DFT results

FeV6Sb3O24 (space group R3) | r2SCAN+U | hole mass (in the ab plane) 15 m_e | hole mass (along c) 6.9 m_e
Ba2LaMnTe5 (space group Cmc21) | r2SCAN+rVV10 | hole mass (along c) 1.2 m_e | hole mass (along b) 2.2 m_e | hole mass (along a) 2.9 m_e
SrBi2Ta2O9 (space group Aea2) | DFT (r2SCAN) | hole mass (along a) 2.2 m_e | hole mass (along c) 2.5 m_e | hole mass (along b) 21 m_e
TaFeCa2O6 (space group P21/m) | r2SCAN+U | hole mass (along b) 0.77 m_e | hole mass (at 8° from a) 5.0 m_e | hole mass (at 8° from the normal to the ab plane) 16 m_e
Tl2Cr2AsS6 (space group C2/m) | DFT (r2SCAN) | hole mass (at 3° from the normal to the ab plane) 0.92 m_e | hole mass (along b) 1.1 m_e | hole mass (at 3° from a) 1.4 m_e
Co2Ba2F11 (space group P32) | r2SCAN+U | hole mass (along c) 39 m_e
Cd2Cs2S3 (space group C2/m) | r2SCAN+rVV10 | hole mass (along b) 0.63 m_e | hole mass (at 17° from the normal to the ab plane) 3.8 m_e
MnSr2N3 (space group Cmce) | DFT (r2SCAN) | hole mass (along a) 0.86 m_e | hole mass (along b) 4.2 m_e | hole mass (along c) 8.2 m_e
BeZnO2 (space group I-42d) | DFT (r2SCAN) | hole mass (in the ab plane) 2.3 m_e | hole mass (along c) 1.5 m_e
In3ICl2 (space group I4/mmm) | r2SCAN+rVV10 | hole mass (in the ab plane) 0.17 m_e | hole mass (along c) 2.6 m_e
Sr2OTe (space group P4/nmm) | r2SCAN+rVV10 | hole mass (in the ab plane) 4.7 m_e | hole mass (along c) 0.32 m_e
HoCrTeO6 (space group P-31c) | r2SCAN+U | hole mass (in the ab plane) 4.0 m_e | hole mass (along c) 5.6 m_e
FrZnCmS3 (space group Cmcm) | r2SCAN+rVV10 | hole mass (along a) 0.97 m_e | hole mass (along b) 5.9 m_e | hole mass (along c) 7.3 m_e
PdCaBaO3 (space group C2/m) | DFT (r2SCAN) | hole mass (along b) 0.57 m_e | hole mass (along c) 40 m_e
VTaNaO5 (space group C2/c) | r2SCAN+U | hole mass (at 4° from [101]) 6.9 m_e | hole mass (along b) 35 m_e
NpSr3Na2S6 (space group C2/m) | r2SCAN+rVV10 | hole mass (along c) 3.9 m_e | hole mass (along b) 38 m_e | hole mass (normal to the bc plane) 48 m_e